formula & symmetry & system & theory & remark & result & measured \\
\hline
monoclinic Nb2ZrTi2N5 & Cm & - & DFT-PBE & - & density 6.919 g/cm³; mean distance to the nearest neighbour 2.133 Å; lattice constant a 9.779 Å; lattice constant b 4.401 Å; lattice constant c 6.946 Å; β of the conventional cell 134.7 ° & - \\
H2TaNbO6 & R3 & - & DFT-PBEsol & - & density 6.932 g/cm³; mean distance to the nearest neighbour 1.550 Å; lattice constant a 4.646 Å; lattice constant c 14.30 Å; mean distance from the H site to its 6 nearest neighbours 2.156 Å & - \\
Hf5ZrC2N4 & P-3m1 & - & DFT-PBEsol & - & density 12.55 g/cm³; mean distance to the nearest neighbour 2.252 Å; lattice constant a 3.217 Å; lattice constant c 15.70 Å; mean distance from the Zr site to its 6 nearest neighbours 2.324 Å & - \\
rhombohedral FeAuNi2 & R-3m & - & DFT-PBEsol & - & density 12.20 g/cm³; mean distance to the nearest neighbour 2.488 Å; lattice constant a 2.654 Å; lattice constant c 24.78 Å; mean distance from the Au site to its 12 nearest neighbours 2.684 Å & - \\
HfNbO4 & P-4m2 & - & DFT-PBE & - & density 8.452 g/cm³; mean distance to the nearest neighbour 2.051 Å; lattice constant a 3.578 Å; lattice constant c 5.147 Å; mean distance from the Nb site to its 4 nearest neighbours 2.042 Å & - \\
Cs2NaBiBr6 & Fm-3m & - & DFT-PBEsol & - & density 4.414 g/cm³; mean distance to the nearest neighbour 3.070 Å; lattice constant a 11.37 Å; mean distance from the Na site to its 6 nearest neighbours 2.857 Å & - \\
trigonal MoSiC2 & P3m1 & - & DFT-PBEsol & - & density 5.373 g/cm³; mean distance to the nearest neighbour 1.929 Å; lattice constant a 3.097 Å; lattice constant c 16.53 Å; mean distance from the Mo site to its 4 nearest neighbours 2.029 Å & - \\
cubic diamond (carbon) & - & -1% biaxial strain in the (001) plane & DFT-PBE & - & density 3.559 g/cm³; mean distance to the nearest neighbour 1.538 Å; shortest distance from C to its first shell of neighbours 1.538 Å; longest distance from C to its first shell of neighbours 1.538 Å; strain normal to the (001) plane 0.242 % & unstrained C (diamond, Fd-3m): density 3.5 g/cm³ (CVD) \\
rhombohedral Ga (elemental gallium) & R-3m & - & DFT-r2SCAN & - & density 5.332 g/cm³; mean distance to the nearest neighbour 2.520 Å; lattice constant a 7.005 Å; lattice constant c 18.39 Å; mean distance from the Ga site to its first shell of neighbours 2.631 Å & Ga (orthorhombic, Cmce): density 5.904 g/cm³ (302.8 K, solid) \\
orthorhombic MgF2 (magnesium difluoride) & Imma & started as C2/m & DFT-PBE & - & density 1.839 g/cm³; mean distance to the nearest neighbour 1.928 Å; lattice constant a 3.915 Å; lattice constant b 6.395 Å; lattice constant c 8.989 Å; shortest distance from Mg to another atom 1.886 Å & MgF2 (sellaite, P42/mnm): density 3.18 g/cm³ \\
trigonal Y2CdSe4 & P3m1 & P3m1 order with 50% unlike pairs & DFT-PBEsol & - & density 4.397 g/cm³; mean distance to the nearest neighbour 2.637 Å & - \\
cubic CrGa2O4 & Fd-3m & - & DFT-PBE & not the ground state & density 5.449 g/cm³; mean distance to the nearest neighbour 2.033 Å; lattice constant a 8.540 Å; mean distance from the Cr site to its 4 nearest neighbours 2.033 Å & - \\